First-principles data

BaV$_2$O$_2$F$_8$ (space group P-1, no. 2), at 300 K
functional: r2SCAN+rVV10
wavenumber below which vibrational modes carry 50% of the heat current: 50 1/cm
wavenumber below which vibrational modes carry 90% of the heat current: 291 1/cm

lithium triniobate (LiNb$_3$O$_8$) (space group Cm, no. 8)
functional: DFT-r2SCAN
C44: 35.5 GPa
C55: 30.7 GPa
C66: 39.9 GPa
C15: -6.3 GPa
C25: -11.4 GPa
C35: 6.9 GPa

ScAsS$_3$ (space group Pnma, no. 62), hole-type charge carriers
functional: HSE06 with spin–orbit coupling
maximum PF/τ at 300 K: 10 ×10¹⁰ W/(m K² s)
maximum PF/τ at 600 K: 16 ×10¹⁰ W/(m K² s)
maximum PF/τ at 900 K: 22 ×10¹⁰ W/(m K² s)

Bi2TiO5 (space group Pnma), holes
functional: HSE06 with spin–orbit coupling
maximum PF/τ at 300 K: 12 ×10¹⁰ W/(m K² s)
maximum PF/τ at 600 K: 28 ×10¹⁰ W/(m K² s)
maximum PF/τ at 900 K: 40 ×10¹⁰ W/(m K² s)

Bi$_2$MgNiO$_6$ (space group P2$_1$/c, no. 14)
functional: r2SCAN+U
remark: has imaginary modes; without LO-TO splitting
highest-frequency Γ mode without LO–TO splitting: 532 1/cm

LiLa$_2$TaO$_6$ (space group P2$_1$/c, no. 14)
functional: DFT-r2SCAN
1D u$_{rms}$(Li) at 298 K: 0.135 Å
1D u$_{rms}$(La) at 298 K: 0.081 Å
1D u$_{rms}$(Ta) at 298 K: 0.067 Å
1D u$_{rms}$(O) at 298 K: 0.091 Å

strontium arsenide (Sr$_3$As$_2$) (space group Pnma, no. 62)
functional: r2SCAN+rVV10
r.m.s. amplitude of vibration of strontium parallel to the a axis at 298 K: 0.107 Å
b-axis RMS displacement of Sr at 298 K: 0.108 Å
square root of the c-axis mean-square displacement (MSD) of Sr at 298 K: 0.108 Å
r.m.s. amplitude of vibration of arsenic parallel to the a axis at 298 K: 0.106 Å
b-axis RMS displacement of As at 298 K: 0.097 Å
square root of the c-axis mean-square displacement (MSD) of As at 298 K: 0.103 Å

C$_{11}$H$_{24}$N$_2$O$_4$ (space group P1, no. 1)
functional: r2SCAN+rVV10
calculated band gap of the nonpolar reference structure: 1.88 eV